Simulation summary

| Compound | Symmetry | Case | experiment | Method | Remark | Result |
|---|---|---|---|---|---|---|
| Ga2In3P3Sb2 | F222 | - | - | HSE | - | computed band gap 0.6 eV |
| Nb2WCo8Al intermetallic | R3m | - | - | GGA-PBEsol | - | electronic density of states near the Fermi level (within about 0.4 eV) 1.385 states/eV per atom |
| LiLaGe2 (lithium lanthanum germanide) | Pnma | Si_Ge defect (4-fold site), 1 in 16 | - | HSE | - | electronic density of states near the Fermi level (within about 0.4 eV) 0.201 states/eV per atom |
| LaPt2AlSi | P4/nmm | neutral Al-on-Pt antisite (5-fold site), 40-atom cell, from the pure elements | - | WC | doubtful: it includes the strain energy of another functional's geometry | ΔE_f 1.7 eV |
| Nb3Ir | Pm-3n | - | - | LDA (VWN) | - | electronic density of states near the Fermi level (within about 0.4 eV) 0.788 states/eV per atom |
| InAl5Sb6 (indium aluminum antimonide) | Pm | - | - | r²SCAN | - | a-axis length 7.643 Å; cell parameter along the b axis 4.417 Å; c lattice constant 10.81 Å; conventional-cell β 90.02 degrees |
| Zr2CoGe2 (zirconium cobalt germanide) | C2/m | - | - | GGA-PBEsol | - | bulk modulus B 158 GPa |
| MnTa2F12 (manganese tantalum fluoride) | - | free-standing 2D crystal | - | r²SCAN+rVV10 | - | maximum spin magnetic moment on a single atom 4.422 μ_B |
| ZrTiTe3 (zirconium titanium telluride) | P-1 | Br_Te defect (4-fold site), 1 in 18 | - | HSE | - | electronic density of states near the Fermi level (within about 0.4 eV) 0.468 states/eV per atom |
| RuNi3InSi7 (ruthenium nickel indium silicide) | Cmc2_1 | far pair | - | GGA-PBEsol | - | electronic density of states near the Fermi level (within about 0.4 eV) 0.290 states/eV per atom; defect pairing energy (negative when pairing is favourable) -0.222 eV |
| Ga2Na2GeS6 | Fdd2 | Si_Ge defect, 1 in 4 | undoped Ga2Na2GeS6 (orthorhombic, Fdd2): band gap 3.1 eV | DFT-LDA | - | computed width of the largest electronic gap close to E_F 2.536 eV; computed electronic gap between occupied and empty levels 2.536 eV |
| SrRh2Zn intermetallic | R-3m | - | - | r²SCAN+D3(BJ)-ATM | - | electronic density of states near the Fermi level (within about 0.2 eV) 0.665 states/eV per atom; average electron speed at the Fermi level 2.541 10⁵ m/s |
| SrPb2SnTe4 (strontium lead tin telluride) | P4/mmm | neutral V_Sr defect, 32-atom cell, from the pure elements | - | r²SCAN | - | ΔE_f 5.2 eV |
| SrCaNb2O6 (strontium calcium niobium oxide) | I-42m | (100) facet, 5.6 Å film | - | GGA-PBEsol | - | work function φ 2.9 eV |
| Ti3Co2Li3 intermetallic | P-62m | - | - | r²SCAN | - | electronic density of states near the Fermi level (within about 0.4 eV) 0.706 states/eV per atom |
| La2GaAlSi4 (lanthanum gallium aluminum silicide) | Amm2 | - | - | HSE | - | electronic density of states near the Fermi level (within about 0.4 eV) 0.358 states/eV per atom; largest normal-mode wavenumber at the simulation cell's Brillouin-zone center 360.6 cm-1 |
| RbScCr2O8 (rubidium scandium chromium oxide) | C2/m | neutral Sc_Cr defect, 36-atom cell | - | r²SCAN+rVV10 | - | total spin moment m_s of the cell 1 μ_B; maximum spin magnetic moment on a single atom 0.360 μ_B |
| Cd2HgO3 (cadmium mercury oxide) | R-3m | (11-20) facet, 6.8 Å film | - | HISS+SOC | doubtful: it includes the strain energy of another functional's geometry | E_surf 0.6 J/m2 |
| VO | P4/nmm | (100) surface, 12.6 Å film | - | r²SCAN | - | work function φ 3.1 eV |
| Ca2ScRh7P3 | I-4m2 | - | - | r²SCAN | - | electronic density of states near the Fermi level (within about 0.4 eV) 0.565 states/eV per atom |
| MnAl10Au2 | C2/m | far pair | - | r²SCAN | doubtful: the cells may be in different spin or electronic states, so their differences needn't come from the stated change | defect pairing energy (negative when pairing is favourable) -0.305 eV |
| Ga5Al2N5AsP | Cm | - | - | r²SCAN | - | volume per atom 14 Å³ per atom |
| Au4LiPd2 intermetallic | Immm | - | - | r²SCAN | - | computed band gap 0.0 eV |
| cubic perovskite TaKO3 | - | Se_O defect, 1 in 24 | undoped TaKO3 (Pm-3m): band gap 3.4 eV | HSE | - | computed width of the largest electronic gap close to E_F 2.704 eV; computed electronic gap between occupied and empty levels 2.704 eV |